Simulation summary

Y3Rh2PtIn3 (P-62m) was studied in r2SCAN, where its formation energy equals -0.91 eV atom⁻¹. LaAcN2 (R-3m) was studied in r2SCAN, where its formation energy equals -1.39 eV atom⁻¹. Within r2SCAN, ZrZnInGa (Pmmm) is found to have a formation energy of -0.42 eV atom⁻¹. MnIr6Zn (P4/mmm) was studied in r2SCAN, where its formation energy equals -0.10 eV atom⁻¹.